| Compound | Space group | System | Functional | Remark | Result |
|---|---|---|---|---|---|
| SiCl3I adsorbed on Si-terminated Mo3Si(110) | - | - | r2SCAN+rVV10//rev-vdW-DF2 | the same calculation in rev-vdW-DF2 missed its lab check; an adsorbed state has a lower form, perhaps behind a barrier | adsorption energy ΔE_ads (exothermic negative) -0.74 eV; ΔE_form (ref. HCl(g), SiH4(g), HI(g), H2(g)) -3.88 eV |
| Si DB (three Si back bonds) with the DB atom replaced by N near the Al2O3/Si(001) interface | - | 0.9 Å into the silicon from its upper (001) interface with Al2O3 (interface 1) | TASK | one site in one model; shallow levels aren't counted | Fermi-level-independent charge state within the band gap of Si 0.00 e |
| sublimation Cu2(C15H28N3)2(s) → Cu2(C15H28N3)2(g) (C15H28N3 has SMILES CN(C)C(=NC1CCCCC1)[N-]C1CCCCC1) | - | P-1 molecular crystal with 2 formula units in the primitive unit cell | PBE0-D4//rev-vdW-DF2 | the same calculation in rev-vdW-DF2 missed its lab check on differences between like compounds | electronic sublimation energy (no vibrational corrections) 162.1 kJ/mol; sublimation enthalpy at 298 K, estimated as the static lattice energy magnitude minus 2RT 157.2 kJ/mol; change in D4 dispersion energy on sublimation (static, gas minus crystal) 200.0 kJ/mol |
| amorphous In-Zn mixed oxide with a molar In-to-Zn ratio of 1:3 | - | O atom (bonded to 1 In and 3 Zn; 2.67 Å from the defect) at interstitial H (charge -1; as H on metal; nearest metals Zn at 1.6 Å, Zn at 1.9 Å, In at 2.9 Å, Zn at 3.0 Å and Zn at 3.0 Å) | DFT-r2SCAN | such values missed their lab check; a learned potential made the glass; usually not the lowest form at this charge | ¹⁷O quadrupolar coupling constant C_Q -2.64 MHz; EFG asymmetry parameter η 0.48 |
| diamond cubic silicon | Fd-3m | Zn-F pair (Zn_Si–F_i), charge +1, spin 1, about Cs symmetry, nucleus: F with 1 Si at 1.64 Å and 1 Zn at 2.09 Å, part of the defect, 3.1 Å from the atom with the most spin | r2SCAN on HSE06 geometries | the ground state is unsure; not fully relaxed; sensitive to the k-mesh; in a test radical the isotropic part was over 25% off the all-electron value | isotropic ¹⁹F hyperfine coupling constant 5.08 MHz; axial component b of the fluorine-19 hyperfine interaction (A∥ = a_iso + 2b) -2.34 MHz |
| Ag (silver) | Fm-3m | isolated [110] nanowire with a diameter of 0.55 nm, made, periodic cell containing 4 atoms | DFT-r2SCAN | - | average bond length change upon relaxation from the ideal cut -1.1 %; maximum transverse internuclear separation d_max in the wire 3.4 Å |
| gas-phase protolysis Ir(EtCp)(chd) + HI → Ir(chd)I + EtCpH | - | EtCpH: 1-ethylcyclopentadiene, chd: 1,3-cyclohexadiene | ωB97X-D3(BJ) | - | ΔS‡ (298 K, 1 bar, singlet path, vs. separated reactants) -153.3 J/(mol K); ZPE correction to the singlet barrier height measured from the isolated reactants 11.4 kJ/mol |
| the gas-phase dissociative electron attachment e⁻ + Sn(SMe)4 → Sn(SMe)3⁻ + SMe | - | - | ωB97M-V//ωB97X-D3(BJ) | not checked against measurements | thermodynamic threshold energy at 0 K -0.11 eV |
| nitrogen incorporated in place of oxygen in an amorphous Ga-Zn-O network (Ga-to-Zn ratio of 5 to 1) | - | O site originally coordinated by two Ga at 1.80 and 1.83 Å and one Zn at 2.03 Å | DFT-HSE06 | a learned potential made the glass; not checked against measurements, and a related check on crystals missed; one site in one model | energy of the oxygen vacancy filling reaction with half a molecule of N2 (defect charge 0 unfilled and -1 filled, Fermi level at the conduction band minimum, negative if favoured) 0.39 eV; energy of the oxygen vacancy filling reaction with half a molecule of N2 (defect charge +2 unfilled and -1 filled, Fermi level at the conduction band minimum, negative if favoured) -1.51 eV |
| wurtzite AlN doped with 16.7% Y on the cation sites | - | (0001) film biaxially strained by 0%, one Al40Y8N48 SQS, P reversal in 48 f.u., lowest path found, path unconstrained | HSE06 on r2SCAN+rVV10 geometries | not checked against measurements | polarization reversal barrier 56.1 meV per formula unit |
| amorphous In-Ga oxide (In:Ga = 3:1) | - | O atom (bonded to 2 In and 2 Ga; to 1 In and 2 Ga without the defect; 2.88 Å from the defect) at interstitial H (charge -1; as a hydroxyl; nearest metals In at 2.6 Å, Ga at 2.6 Å, In at 2.8 Å, In at 2.8 Å and In at 3.1 Å) | LAK on r2SCAN geometries | such values missed their lab check; a learned potential made the glass; it may ionize in a larger cell; metals trap two of the electrons, and in HSE06 such forms are almost never as stable as charge +1; includes a lasting rearrangement of the glass | ¹⁷O quadrupolar coupling constant C_Q -1.83 MHz |
| aqueous reaction HOOCCOOH + Sn(OH)3(OSn(OH)3) → Sn(OH)3(OC(O)(C(O)(OH))) + Sn(OH)4 | - | pure water as a continuum only, non-dissociated solutes at 1 mol/L | PBE0-D3(BJ)/SMD//B3LYP-D4 | checked against only a few measurements | Gibbs free energy of reaction at 25 °C -14.0 kJ/mol |